{"formula": "Si2Ti", "sg": "Fddd", "case": "(0 1 1)-oriented surface, outer planes as cut: Ti2/Si2/Si2/Ti2 at depths of 0.0/1.0/2.0/3.0 Å, axes: 4.8 × 8.3 × 8.5 Å", "xc": "rev-vdW-DF2", "remark": "not checked against measurements", "E_vac − EF [eV]": 3.23, "lab value": "Si2Ti (Fddd): work function = 3.95 eV"}
{"formula": "one Pt atom on free-standing pristine monolayer 1T-SnS2", "xc": "rev-vdW-DF2 on r²SCAN+rVV10 geometries", "remark": "the same calculation in r2SCAN+rVV10 missed its lab check", "Eb at the lowest-energy site, relative to the free atom (positive = bound) [eV]": 4.98, "transition-state energy relative to the isolated atom, for passage through the sheet [eV]": -2.73}
{"formula": "Cl at the asymmetric 31° grain boundary (-5 -3 4)/(-3 2 1) in θ-CuAl2", "case": "lowest arrangement found, 3.63 solute atoms per nm²", "xc": "r2SCAN", "remark": "the solute changed the boundary's structure", "shortest Cl-Al contact [angstrom]": 2.22, "average Voronoi volume of the Cl solute atoms [Å^3]": 22.5}
{"formula": "Ti-substituted Pca2₁ Hf0.5Zr0.5O2, 6.25% of cation sites", "case": "epitaxially strained to the (001) plane of the polar phase at +3% biaxial strain, in its own lowest-energy orientation, single Hf15Zr15Ti2O64 SQS", "xc": "HSE06 on r²SCAN+rVV10 geometries", "remark": "not checked against measurements", "computed Eg (counting any defect levels) [eV]": 4.85}
{"formula": "MoH2* + H* -> MoH* + H2* step on the Si-terminated tetragonal MoSi2(112) slab", "xc": "rev-vdW-DF2", "remark": "this method missed its lab check; probably too high; only an estimate, as no saddle converged", "activation barrier with respect to the separately adsorbed reactants [eV]": 0.93}
{"formula": "4H-CSi", "case": "carbon divacancy (V_{C}–V_{C}), 4H polytype, charge -1, spin 1/2, on the quasi-cubic site of C and the quasi-cubic site of C, about C1 symmetry, nucleus: Si with 2 C at 2.14 to 2.16 Å and 3 Si at 2.33 to 2.45 Å, 3.91 Å from the atom with the most spin", "xc": "DD-PBE0 on HSE06 geometries", "remark": "the isotropic part lacks core polarization", "²⁹Si a_iso [MHz]": -77.7, "anisotropic ²⁹Si hyperfine constant b (A∥ = a + 2b) [MHz]": -1.08}
{"formula": "bare Co(0001)", "case": "surface Co atom (bonded to 9 Co, and to Ga of the adsorbate; level with the adsorbate-free surface's top heavy atom; one of 3 alike) beside reacted GaMe3 (split into CH3Ga (on Co) and 2 × CH3 (on Co)), coverage 1.19 per nm²", "xc": "RPBE ΔSCF on r²SCAN+rVV10 geometries", "remark": "its lab check passed, but had no case like this; its calibration, in a metal, may not carry over; other products may be lower; about the mean of a spin-split line", "Co 2p3/2 XPS peak position on a Fermi-referenced binding-energy scale calibrated with one measured line [eV]": 778.16}
{"formula": "an extra Mg atom in amorphous SiO2 of ordinary density, built by bond switching", "case": "Fermi level at mid-gap", "xc": "DD-PBE0 on r²SCAN geometries", "remark": "not checked against measurements; the glass is a bond-switching model", "equilibrium charge state [e]": 2}
{"formula": "vertical heterostructure of WS2, MoS2 and WS2 monolayers stacked AbA CaC AbA from the bottom up", "case": "registry given bottom first, anions in caps, strained to a shared lattice constant a", "xc": "optB86b-vdW", "remark": "not checked against measurements", "vdW gap d_vdW between layers 1 and 2 from the bottom (atomic plane to atomic plane) [angstrom]": 3.055, "vdW gap d_vdW between layers 2 and 3 from the bottom (atomic plane to atomic plane) [angstrom]": 3.055}
{"formula": "Lu-doped monoclinic Hf0.5Zr0.5O2 (P21/c) with Lu on 12.5% of cation sites and charge-compensating vacancies on 3.12% of O sites", "case": "fully relaxed, single Hf14Zr14Lu4O62 SQS", "xc": "LDA", "tr(ε^S)/3 (static, relative)": 17.4, "lowest principal static dielectric constant at constant strain": 14.8, "median principal value of the static relative permittivity tensor, constant strain": 17.9, "maximum principal static dielectric constant, strain-clamped": 19.5}
{"formula": "amorphous oxide with a metal composition of In:Ga:Zn = 4:1:1", "case": "O atom (bonded to 2 In and 2 Zn at 2.04 to 2.26 Å), defect-free quenched configuration #3", "xc": "r²SCAN with semicore states", "remark": "such values missed their lab check; a learned potential made the glass", "nuclear quadrupole coupling constant C_Q of ¹⁷O [MHz]": -2.29}
{"formula": "gas-phase dissociation MoOCl(NEt2) → MoO(NEt2) + Cl", "xc": "ωB97M-V//ωB97X-D3(BJ)", "remark": "not checked against measurements; a ground state's spin is unsure", "0 K bond dissociation energy [eV]": 4.49}
{"formula": "Gd-doped wurtzite Al0.83Sc0.17N with Gd on 4.17% of cation sites", "case": "zero stress, single Al38Sc8Gd2N48 SQS, monodomain state", "xc": "HSE06", "remark": "not checked against measurements", "C11 [GPa]": 331, "C12 [GPa]": 142, "C13 [GPa]": 125, "C33 [GPa]": 274, "C44 [GPa]": 102}
{"formula": "amorphous InGaZnO4 surface with OH at an areal density of 6.9 nm⁻²", "case": "O atom (in ClMoO2; bonded to Mo; accepting an H bond from O; one of 2 alike) of reacted MoO2Cl2 (split into ClMoO2 (on O) and Cl (on Ga)), at a coverage of 0.86/nm²", "xc": "HSE06 ΔSCF on r²SCAN+rVV10 geometries", "remark": "its lab check passed, but had no case like this; one small patch, and a learned potential made the glass; the surface is metastable, as it has a lower form; other products may be lower", "oxygen 1s ionisation energy referred to the adsorbate-free surface's vacuum level after calibration against a single measured line [eV]": 536.12, "O 1s binding energy shift relative to the substrate peak [eV]": 1.59}
{"formula": "Bi-doped anatase TiO2 with 2 Bi substituting for Ti and 1 oxygen vacancy per 8 formula units", "case": "space group P-1, lowest-energy configuration sampled, fully relaxed at zero pressure, a ≤ b in the parent anatase frame", "xc": "PBEsol on r²SCAN+rVV10 geometries", "remark": "not checked against measurements; the anatase cell is probably only metastable", "average BEC of Bi along a [e]": 3.65, "average Born dynamical charge of Bi along b [e]": 5.11, "mean cc component of the Born effective charge tensor of Bi [e]": 4.87, "average BEC of Ti along a [e]": 5.67, "average Born dynamical charge of Ti along b [e]": 5.83, "mean cc component of the Born effective charge tensor of Ti [e]": 5.41}
{"formula": "Er-doped polar orthorhombic Hf0.5Zr0.5O2 (Pca2₁) with Er on 6.25% of cation sites and charge-compensating vacancies on 1.56% of O sites", "case": "(001) layer strained biaxially by -2%, random alloy modelled by a single Hf15Zr15Er2O63 SQS, no domain walls, long axis as 1 and polarization direction as 3, fluorite taken as the nonpolar reference", "xc": "LDA", "remark": "not checked against measurements", "C11 [GPa]": 446, "C22 [GPa]": 397, "C33 [GPa]": 419, "C23 [GPa]": 154, "C13 [GPa]": 157, "C12 [GPa]": 212}
{"formula": "reaction of the F⁻ anion with Si(OH)3–GeH3 (model compound for SiGe) that cleaves the Si–Ge linkage in water", "case": "1 M etchant, 3 more waters treated explicitly, associative channel", "xc": "B3LYP-D4/C-PCM", "remark": "this method missed its lab check; ωB97M-V's barriers for Ge and SiGe are far above those from measured etch rates", "Gibbs energy change at 25 °C on going from the structure at the foot of the ωB97M-V barrier to the one at its top [kJ/mol]": 49.3}
{"formula": "peroxo defect of charge +2 arising from hole self-trapping in noncrystalline Ga-Zn oxide (Ga:Zn molar ratio 2:1)", "case": "in a few-Å radius around an O site at the VB edge, original nearest neighbors Ga 1.82 Å, Zn 1.90 Å, Zn 1.94 Å", "xc": "HSE06 (relaxed in HSE06)", "remark": "a learned potential made the glass; not checked against measurements, and a related check on crystals missed; one site in one model", "(2+/0) charge transition level below the CBM [eV]": 2.28, "(2+/0) charge transition level above the VBM [eV]": 1.01}
{"formula": "clean W(110)", "case": "reaction [C2H3O2]* + Hf(OtBu)4 → OtBu* + [C2H3O2]Hf(OtBu)3* (Hf(OtBu)4 = tetrakis(tert-butoxo)hafnium) at a full inhibitor layer of acetic acid (bound by AcOH → C2H3O2* + ½ H2; 7.4 per nm²), less one molecule per cell,, at a gas pressure of 10 Pa, in a 1.48 nm² simulation cell", "xc": "transition-state theory on r²SCAN+rVV10", "remark": "not checked against measurements; from a constrained structure, not a true saddle; the final products' energy is unknown; with estimated vibrations", "log10 of the site-normalized net reaction rate in s⁻¹ at 150 °C, with competing channels neglected": -76.7, "log10 of the site-normalized net reaction rate in s⁻¹ at 250 °C, with competing channels neglected": -63.5, "log10 of the site-normalized net reaction rate in s⁻¹ at 350 °C, with competing channels neglected": -54.4}
{"formula": "monoclinic HfO2", "sg": "P21/c", "case": "interstitial Ru, charge +1, spin 1/2, about Ci symmetry, nucleus: Ru with 4 O at 2.06 to 2.07 Å and 2 Hf at 2.52 Å, part of the defect and with the most spin", "xc": "DD-PBE0 on HSE06 geometries", "remark": "not checked against measurements", "CQ(¹⁰¹Ru) [MHz]": 194}
{"formula": "vacant O site near the boundary between non-crystalline ZrO2 and non-crystalline Al2O3", "case": "5.4 Å into the amorphous ZrO2 from interface 1, total charge +1, reaction: H in the O vacancy → the vacancy + H on a nearby anion", "xc": "r²SCAN + transition-state theory with a kT/h prefactor", "remark": "one path at one site in one model; not checked against measurements", "log10 of the ZPE-corrected forward rate constant in s⁻¹ at 125 °C": -12.7, "log10 of the ZPE-corrected forward rate constant in s⁻¹ at 400 °C": -2.0}
{"formula": "the gas-phase dissociative ionization e⁻ + Sc(NCO)3 → Sc(NCO)2⁺ + NCO + 2 e⁻", "xc": "B2GP-PLYP-D3(BJ)//ωB97X-D3(BJ)", "remark": "not checked against measurements", "thermodynamic threshold energy at 0 K [eV]": 12.22}
{"formula": "amorphous phase of Si2N2O", "case": "reaction Si-O + HF → Si-F + H-O of one molecule with one Si-O bond, a single typical 1.64 Å bond between the attacked Si (bound to 1 O, 3 N) and the leaving O (bound to 2 Si, bond angle 114°)", "xc": "PBE0-D3(BJ) on r²SCAN+rVV10 geometries", "remark": "not checked against measurements; a learned potential made the glass", "energy of the unreacted molecule adjacent to the bond vs. the isolated molecule and guest-free glass [eV]": -0.02}
{"formula": "clean Ta(110)", "case": "reaction HfCl4 → HfCl2* + Cl* + Cl* (in which further bonds part too), simulation cell cross-section 1.23 nm²", "xc": "optB88-vdW//r²SCAN+rVV10", "remark": "not checked against measurements; other bonds change too", "energy of the adsorbed products relative to the separated reactants, with surface annealing [eV]": -2.93}
{"formula": "an O vacancy near the interface of amorphous Al2O3 on β-Ga2O3(-201)", "case": "3.1 Å into the amorphous Al2O3 from interface 1, total charge +1, reaction: H in the O vacancy → the vacancy + H on a nearby anion", "xc": "r2SCAN", "remark": "one path at one site in one model; the reactants have a lower arrangement; not checked against measurements", "forward activation energy [eV]": 3.02, "energy difference between final and initial states, E_f − Ei [eV]": 2.85}
{"formula": "a-HfO2/a-SiO2 stack", "case": "O atom (bonded to 1 Si at 1.61 Å and 1 Ti at 1.88 Å with an angle of 140°; bonded to the added Ti; 0.2 Å into the amorphous SiO2 from the interface) at Ti on Hf's site (charge -1; spin moment 1 μB; at the interface) in a stack", "xc": "r²SCAN ΔSCF on HSE06 geometries", "remark": "atoms' shifts narrowly missed their lab check; one small model of the interface; the mean of any spin-split line; includes a wider rearrangement of the stack; includes this model's interface dipole", "O 1s core-level shift with respect to the mean binding energy in the interior of a-HfO2 without the defect [eV]": 0.54}
{"formula": "Ru(0001) with 1.0×10¹⁴ cm⁻² O adsorbed on the terrace", "case": "etch step *RuO + *O → RuO2(g) (the Ru is an adatom, and takes O from the terrace), 1.01 nm^2 surface supercell", "xc": "rev-vdW-DF2//r²SCAN+rVV10", "remark": "not checked against measurements; a higher saddle may lie on the way; a structure isn't fully relaxed; its electronic state is in doubt; the saddle may be that of another motion", "forward activation energy [eV]": 0.50, "reverse barrier from the adsorbed products [eV]": 0.10}
{"formula": "hydrogen-passivated (2×1) reconstruction of the silicon (001) surface, outside the reaction site", "case": "reaction SbH3(g) → SbH2* + H* (dissociative adsorption; SbH2 goes to the Ge atom and H to the Si atom) at the two atoms of one dimer (bare Si and bare Ge), periodic surface cell, 2.36 nm²", "xc": "transition-state theory on ωB97M-V//r²SCAN+rVV10", "remark": "r2SCAN+rVV10 missed its lab check on barriers", "log10(k/s⁻¹) from the adsorbed state at 800 °C": 9.7, "log10(k/s⁻¹) from the adsorbed state at 1000 °C": 10.1}
{"formula": "amorphous InZnO_x (In/Zn = 2/1)", "case": "O atom (bonded to 4 In; 2.68 Å from the defect) at an O vacancy holding two H (charge 0; as two H on metals; the missing O was bonded to 4 In; nearest metals In at 2.1 Å, In at 2.2 Å, In at 2.7 Å, In at 3.0 Å and In at 3.5 Å)", "xc": "r2SCAN", "remark": "not checked against measurements; a learned potential made the glass; the structure isn't a minimum in HSE06; with the core hole its sign may differ", "ΔEB(O 1s, initial state) with respect to the pristine-film O average [eV]": -0.37, "initial-state ΔBE(O 1s) vs. the same atom without the defect [eV]": 0.11}
{"formula": "NH3 adsorbed on the Mo(110) surface precovered with 7.1 × 10^14 NH/cm²", "case": "cell cross-section 1.12 nm^2", "xc": "rev-vdW-DF2", "remark": "this method missed its lab check on clean surfaces; the layer rearranges into a lower form than its reference; the search may have missed a lower arrangement of the layer", "E_ads (negative if bound) [eV]": -0.72, "ΔΔE_ads vs. clean surface (positive = weaker binding) [eV]": 0.40}
{"formula": "gaseous octamethylcyclotetrasiloxane (OMCTS)", "case": "C atom (bonded to 3 H and Si; one of 8 alike), isolated gas-phase molecule", "xc": "PBEsol ΔSCF on r²SCAN+rVV10 geometries", "carbon 1s ionisation energy referred to the vacuum level and calibrated against one measured line [eV]": 289.81, "ΔBE(C 1s) vs. gas-phase CH4 (reference C bonded to 4 H) [eV]": -1.03}
{"formula": "gas-phase reaction SeEt2 + H2O → SeEt(OH) + C2H6", "xc": "PBE0-D3(BJ)", "transition-state imaginary wavenumber (magnitude) [1/cm]": 1731, "breaking O-H bond length in the transition state [angstrom]": 1.334, "breaking Se-C bond length in the transition state [angstrom]": 2.568, "TS C-H bond distance (bond being made) [angstrom]": 1.301, "TS Se-O bond distance (bond being made) [angstrom]": 2.156}